First-principles data

formula; space group; system; method; result
HfZrSi2O8; I-4m2; neutral Si vacancy (site 2 of 2), 36-atom cell; PBEsol; "theoretical widest gap near the Fermi level 3.780 eV; theoretical gap between filled and empty levels 0.000 eV"
wurtzite InN; P63mc, No. 186; C_N, 25% C substitution; HSEsol; theoretical gap between filled and empty levels 0.000 eV
manganese zinc telluride (MnZn2Te3); Cm, No. 8; I_Te (next to 2 Mn and 2 Zn), 1-in-18 replacement; MACE-MPA-0 (machine-learned potential); substitution energy -0.03 eV
InAl2GaAs3Sb; Cm, No. 8; -; MACE-MPA-0 (machine-learned potential); formation energy -0.30 eV/atom
magnesium vanadium oxide (MgV2O6); C2/m, No. 12; -; r²SCAN; shortest distance between two atoms 1.635 Å
rubidium potassium magnesium fluoride (RbKMg2F6); P4/mmm, No. 123; -; PBEsol; "lattice constant a 4.028 Å; lattice constant c 8.055 Å"
Mn-Fe-Ga-Bi compound MnFeGaBi; Pmn21, No. 31; -; PBEsol; "lattice constant a 4.111 Å; lattice constant b 6.027 Å; lattice constant c 5.297 Å; density 9.854 g/cm³; mean distance to the nearest neighbour 2.545 Å; shortest distance between two atoms 2.446 Å"
strontium hafnium titanium oxide (Sr2HfTiO6); I4/m, No. 87; -; PBEsol; volume 12.7 Å³/atom